Simulation summary

2H-YCuO2 in P63/mmc, Si substituting for Cu, 25% Si by PBEsol → theoretical max. energy gap near E_F 0.402 eV, theoretical energy gap between occupied and unoccupied states 0.000 eV [experiment: undoped YCuO2 (phase not stated): optical gap = 3.5 eV]
tavorite FeSO4F in C2/c, Mn(Fe) defect, 1 out of 4 by DD-RSH-CAM (remark: not the ground state) → theoretical max. energy gap near E_F 5.061 eV, theoretical energy gap between occupied and unoccupied states 5.061 eV, cell spin magnetic moment 19 μ_B, maximum atom-resolved spin moment 4.532 μ_B
Ruddlesden–Popper Ta2SrLi2O7 in I4/mmm, F(O) defect (5-fold site), 1 out of 14 by MGGAC (remark: doubtful) → cell spin magnetic moment 0.244 μ_B, maximum atom-resolved spin moment 0.064 μ_B
Sc5Ir6Sn in C2/m, Nb substituting for Sc (site 2 of 3), 1 in 10 by rev-vdW-DF2 → D(E) averaged from about 0.4 eV below to about 0.4 eV above E_F 0.346 states/eV per atom
AuIr2Ti2 in P4/mbm, Co(Ir) defect, 1 out of 12 by HSE06 → D(E) averaged from about 0.4 eV below to about 0.4 eV above E_F 0.425 states/eV per atom
lutetium(III) telluride (Lu2Te3) in R-3, (11-20) surface plane, 11.0-Å-thick slab by HSE06 → theoretical minimum direct band gap 1.819 eV
Co4ZrMg in F-43m, Al(Mg) defect, 1 out of 4 by r²SCAN → a 6.851 Å, avg. dopant–NN distance (16 neighbors) 2.848 Å, ΔV/V (per-atom volumes) -0.832 %
In2SbSe in P4/mmm by HSE06 → D(E) averaged from about 0.4 eV below to about 0.4 eV above E_F 0.270 states/eV per atom
xenotime-type scandium arsenate, (110) surface plane, 4.8-Å-thick slab by HSE06 → electron affinity (EA) 3.84 eV
AgOF in C2/m, (010) surface plane, 7.2-Å-thick slab by HISS (remark: doubtful: the cell's symmetry or starting geometry may have kept it from a lower structure) → theoretical VBM–CBM gap 1.29 eV
NaMgCuF6 in P312 by PBEsol+DMFT → largest lasting magnetic moment of any d shell in the paramagnetic regime 1.789 μ_B, largest unscreened (instantaneous) d-shell local moment 1.838 μ_B
Fe3Cr5 in Cmmm, (010) surface plane, 9.9-Å-thick slab by MEAM (force field) → surface energy per unit area 2.28 J/m²
La5Ca in P4/mmm, Hf(Ca) defect, 1 out of 4 by r²SCAN → a 3.806 Å, length of lattice vector c 15.21 Å, avg. dopant–NN distance (12 neighbors) 3.584 Å, ΔV/V (per-atom volumes) -3.659 %
Heusler GaMnCo2 in Fm-3m, Zn(Co) defect, 1 out of 16 by PET-OMat-S (machine-learned potential) → substitution energy E_sub 0.71 eV
Zn2Cd2SeTe3 in P-4m2 by sX-LDA → theoretical max. energy gap near E_F 1.354 eV, theoretical energy gap between occupied and unoccupied states 1.354 eV
Cu2PtPd2 in Pm by PBEsol → theoretical VBM–CBM gap 0.00 eV
Ga2PtMg6 in P-62m, (10-10) surface plane, 13.4-Å-thick slab by HSE06 → theoretical VBM–CBM gap 0.00 eV
Ga2In2SeTe3 in P3m1, Cd(In) defect (site 1 of 2), 1 out of 8 by r2SCAN+D3(BJ) (remark: doubtful: the moment doesn't fit the electron count, so bands are partly filled on this k-mesh) → cell spin magnetic moment 0.785 μ_B, maximum atom-resolved spin moment 0.051 μ_B
uranium oxyselenide (UOSe) in P4/nmm, Li(i)⁰ defect, supercell of 24 atoms by HSE06 → D(E) averaged from about 0.4 eV below to about 0.4 eV above E_F 0.113 states/eV per atom, spin polarisation in the vicinity of the Fermi level 93.68 %, cell spin magnetic moment 17 μ_B, maximum atom-resolved spin moment 1.761 μ_B
ZnCaPH in P6_3mc, (11-20) surface plane, 9.9-Å-thick slab by PBEsol → surface energy per unit area 0.83 J/m²
Al7Cu in P4/mmm, Mn(Cu) defect, 1 out of 8 by PBEsol (remark: doubtful) → cell spin magnetic moment 0.001 μ_B
Sr2PdAg in P21/m, (010) surface, 4.6 Å film by HSE06 → theoretical VBM–CBM gap 0.00 eV
SnLa5Te4 in I4/m, Lu(La) defect (next to 1 Sn and 5 Te), 1 out of 15 by r²SCAN → D(E) averaged from about 0.4 eV below to about 0.4 eV above E_F 0.544 states/eV per atom
CoCr2B2 in P4/mbm by PBEsol → magnetic moment 0.10 μB/atom
Sb2STe2 in Cm, S(i)⁰ defect, supercell of 30 atoms by HSE06+D3(BJ) → theoretical energy gap between occupied and unoccupied states 0.184 eV
Zn2MgSrGe2 in P-3m1 by r2SCAN+SOC (remark: doubtful: it includes the strain energy of another functional's geometry) → ΔE_f -0.38 eV atom⁻¹
La3RhAl3Sn2 in P-62m, (10-10) surface, 6.4 Å film by PBEsol → theoretical VBM–CBM gap 0.00 eV
NaFrH2 in P4/nmm by HISS → theoretical VBM–CBM gap 3.81 eV
PdBaSiGe2 in I4mm, (100) surface plane, 6.8-Å-thick slab by HSE06 (remark: doubtful: it includes the strain energy of another functional's geometry) → surface energy per unit area 0.78 J/m²
Mo3TaCN3 in P3m1, Cl(C) defect, 1 out of 4 by vdW-DF-cx (remark: doubtful: the average over energy may be far from the value at the Fermi level itself, and can even change the other way) → D(E) averaged from about 0.4 eV below to about 0.4 eV above E_F 0.375 states/eV per atom
ZnPd4Sc5 in P4/mmm, (110) surface plane, 6.9-Å-thick slab by r2SCAN+rVV10 → work function Φ 3.77 eV
SrCa2CuF8 in P-1, neutral H interstitial, 36-atom cell by r2SCAN+D3(BJ)-ATM → cell spin magnetic moment 2 μ_B, maximum atom-resolved spin moment 0.641 μ_B